| Formula | System | Method | Remark | Result |
|---|---|---|---|---|
| disordered RuO2/Ru(0001) with 3.8 OH nm⁻², a stand-in for ruthenium's native oxide | reaction HfCp2Cl2 → Hf(C5H5)Cl2* + C5H5* (with further changes of bonds; HfCp2Cl2 = dichlorobis(cyclopentadienyl)hafnium), 1.57 nm² cell, gas at 10 Pa | transition-state theory on optB88-vdW//r²SCAN+rVV10 | r2SCAN+rVV10 missed its lab check on sticking probabilities; a lower path may exist; includes a rearrangement of the surface; its electronic state is in doubt; one patch of a glass that a learned potential made; other bonds change too; the product can fall back, so it assumes a further step that takes 1 s; with estimated vibrations | lg(r_net / s⁻¹) per site, competing pathways excluded, T = 150 °C 2.6; lg(r_net / s⁻¹) per site, competing pathways excluded, T = 250 °C 1.5; lg(r_net / s⁻¹) per site, competing pathways excluded, T = 350 °C -1.0; lg(r_net / s⁻¹) per site, competing pathways excluded, T = 450 °C -2.8 |
| O-terminated TiN(111) with 1 ML O on the sites of the next N layer and H on 1/3 of the O atoms | reaction O-H* + Ru(C6H6)(chd) → O-Ru(chd)(C6H6·H)* (Ru(C6H6)(chd) = (benzene)(1,3-cyclohexadiene)ruthenium), 0.93 nm² cell | optB88-vdW//r²SCAN+rVV10 | not checked against measurements | ΔEr for forming the adsorbed products from the non-interacting reactants 0.47 eV |
| clean Ru(0001) surface | bis(cyclopentadienyl)cobalt adsorbed on a full inhibitor layer of acetylacetone (enol) (bound by Hacac → C5H7O2* + ½ H2; 2.5 per nm²), 1.57 nm² cell, gas at 10 Pa | transition-state theory on rev-vdW-DF2//r²SCAN+rVV10 | not checked against measurements; with estimated vibrations | log10 of the equilibrium fractional coverage by the intact molecule at 250 °C, ignoring reactions -4.7 |
| non-crystalline SiO2 with 4.1 surface OH groups per square nanometer | reaction O-H* + GaMe3 → O-GaMe2* + CH4 (GaMe3 = trimethylgallium) at a full inhibitor layer of (dimethylamino)trimethylsilane (bound by SiMe3(NMe2) + H* → SiC3H9* + C2H7N; 2.8 per nm²), 1.45 nm² cell, gas at 10 Pa | transition-state theory on rev-vdW-DF2//r²SCAN+rVV10 | not checked against measurements; one patch of a glass that a learned potential made; the slab has a lower form; with estimated vibrations | Arrhenius activation energy of the surface reaction starting from the adsorbed state at 250 °C 1.53 eV; log10(k/s⁻¹) from the adsorbed state at 250 °C -5.8; log10 of the back-reaction rate constant in s⁻¹ at 250 °C -5.7; log10 of the reaction probability at 250 °C -19.1 |
| bare amorphous Al2O3 | tricarbonyl(trimethylenemethane)ruthenium adsorbed on a full inhibitor layer of aniline (bound by aniline → C6H6N* + H*; 2.7 per nm²), less one molecule per cell,, 1.11 nm² cell, gas at 10 Pa | transition-state theory on rev-vdW-DF2//r²SCAN+rVV10 | not checked against measurements; one patch of a glass that a learned potential made; with estimated vibrations | log10 of the equilibrium fractional coverage by the intact molecule at 250 °C, ignoring reactions -6.3 |
| bare Rh(111) | reaction HfCl4 → HfCl4* (between the inhibitors) at a full inhibitor layer of (dimethylamino)trimethylsilane (bound by SiMe3(NMe2) → SiC5H14N* + ½ H2; 2.0 per nm²), 0.99 nm² cell | r²SCAN+rVV10 | not checked against measurements; r2SCAN+rVV10's magnetism here may be an artefact; the inhibitors move aside, over an unknown barrier; the top may be a constrained point on the way into the layer | saddle-point energy relative to the isolated reactants -0.19 eV; surface reaction barrier starting from the adsorbed state 0.53 eV |
| bare TaN(100) (cubic, distorted) | full inhibitor layer of acetic acid (bound by AcOH → C2H3O2* + ½ H2), 1.54 nm² cell, 5.2 molecules per nm² | r²SCAN+rVV10 | its electronic state is in doubt; r2SCAN+rVV10's magnetism here may be an artefact | diameter of the largest gap after removing the most weakly bound molecule 4.2 Å; A_vdW/A_surface, with A_vdW the area covered by the molecules' van der Waals spheres 0.83; diameter of the largest gap in the layer 1.3 Å; average height of each molecule's highest atom above the surface 4.0 Å |
| non-crystalline HfO2 with 6.7 surface OH groups per square nanometer | reaction O-H* + HfCl4 → O-HfCl3* + HCl at a full inhibitor layer of aniline (bound by aniline + OH* → C6H6N* + H2O; 4.2 per nm²), less one molecule per cell,, 1.19 nm² cell, gas at 10 Pa | transition-state theory on HSE06-D3(BJ)//r²SCAN+rVV10 | not checked against measurements; from a constrained structure, not a true saddle; one patch of a glass that a learned potential made; the top may be a constrained point on the way into the layer; with estimated vibrations | lg(r_net / s⁻¹) per site, competing pathways excluded, T = 250 °C 4.0; lg(r_net / s⁻¹) per site, competing pathways excluded, T = 350 °C 3.6 |
| clean Cu(111) surface | reaction HfCp2Me2 → Hf(C5H5)2Me* + Me* (HfCp2Me2 = bis(cyclopentadienyl)dimethylhafnium) at a full inhibitor layer of acetic acid (bound by AcOH → C2H3O2* + ½ H2; 6.7 per nm²), less one molecule per cell,, 1.48 nm² cell, gas at 10 Pa | transition-state theory on r²SCAN+rVV10 | not checked against measurements; an unconfirmed saddle; the inhibitors move aside, over an unknown barrier; with estimated vibrations | log10 of the attempt frequency for reaction from the adsorbed state in s⁻¹ at 250 °C 12.0; log10(k/s⁻¹) from the adsorbed state at 250 °C -2.2 |
| wurtzite CoO(0001) with 5.7 bridging OH per nm² (a model of native cobalt oxide) | reaction Ru(EtCp)2 → C14H17Ru* + H* (by C-H scission, and then H2O leaves to the gas; Ru(EtCp)2 = bis(ethylcyclopentadienyl)ruthenium) at a full inhibitor layer of 3-hexyne (bound by hexyne + H* → C6H11*; 2.8 per nm²), less one molecule per cell,, 1.40 nm² cell, gas at 10 Pa | transition-state theory on r²SCAN+rVV10 | not checked against measurements; with estimated vibrations | log10 of the desorption rate constant of the gaseous product in s⁻¹ at 250 °C 7.9; log10 of the reaction probability at 250 °C -12.6 |
| hydroxylated monoclinic ZrO2(-111), with 4.5 bridging OH per nm² | reaction O-H* + Ru(EtCp)(dmpd) → O-Ru(EtCp)* + Hdmpd (Ru(EtCp)(dmpd) = (2,4-dimethylpentadienyl)(ethylcyclopentadienyl)ruthenium), 1.33 nm² cell | HSE06-D3(BJ)//r²SCAN+rVV10 | not checked against measurements | ΔEr for forming the adsorbed products from the non-interacting reactants -0.54 eV; reaction energy including product desorption, relative to the separated reactants 0.18 eV; energy required to desorb the gaseous product 0.72 eV |
| amorphous Ta2O5 with 4.7 OH per nm², carrying the product of O-H* + Ru(cymene)(chd) → O-Ru(cymene)(chd·H)* | reaction Ru(cymene)(chd·H)* + H2 → Ru(chd·H)(H2)* + cymene (with the co-reactant's H-H bond parted), 1.27 nm² cell, gas at 10 Pa | transition-state theory on optB88-vdW//r²SCAN+rVV10 | not checked against measurements; a lower path may exist; an approximate top, which may be no true saddle; an unconfirmed saddle; one patch of a glass that a learned potential made; the slab has a lower form; with estimated vibrations | log10(k/s⁻¹) from the adsorbed state at 250 °C 1.3 |
| amorphous Si3N4 with 4.3 NH2 and 4.3 NH per nm² | reaction N-H* + Si(NCO)4 → N-Si(NCO)3* + HNCO, 1.16 nm² cell | ωB97M-V//r²SCAN+rVV10 | not checked against measurements; its edge-sharing tetrahedra may be unusually reactive; one patch of a glass that a learned potential made; the slab has a lower form | ΔEr for forming the adsorbed products from the non-interacting reactants -1.49 eV; reaction energy including product desorption, relative to the separated reactants -0.92 eV; energy required to desorb the gaseous product 0.57 eV |
| bare W(110) | reaction Hf(NMe2)4 → Hf(NMe2)3* + NMe2* (Hf(NMe2)4 = tetrakis(dimethylamido)hafnium) at a full inhibitor layer of CF3C2H4SH (bound by CF3C2H4SH → C3H4SF3* + ½ H2; 6.1 per nm²), 1.48 nm² cell, gas at 10 Pa | transition-state theory on optB88-vdW//r²SCAN+rVV10 | not checked against measurements; a surface atom is drawn up, over an unknown barrier; from a constrained structure, not a true saddle; with estimated vibrations | log10(k/s⁻¹) from the adsorbed state at 250 °C -84.7 |
| amorphous Si2N2O with 1.7 NH2, 3.4 OH and 3.4 NH per nm² | reaction O-H* + Hf(OtBu)4 → O-Hf(OtBu)3* + tBuOH (Hf(OtBu)4 = tetrakis(tert-butoxo)hafnium), 1.18 nm² cell | rev-vdW-DF2//r²SCAN+rVV10 | r2SCAN+rVV10 missed its lab check on barriers; crowded by its periodic images; its edge-sharing tetrahedra may be unusually reactive; one patch of a glass that a learned potential made; the slab has a lower form | saddle-point energy relative to the isolated reactants -0.72 eV |
| clean (001) surface of C54-type TiSi2 | reaction MoO2Cl2 → MoO2Cl* + Cl* at a full inhibitor layer of butylphosphonic acid (bound by BuPO3H2 → PC4H10O3* + H*; 3.8 per nm²), less one molecule per cell,, 1.57 nm² cell | rev-vdW-DF2//r²SCAN+rVV10 | not checked against measurements; the slab has a lower form | ΔEr for forming the adsorbed products from the non-interacting reactants -3.20 eV |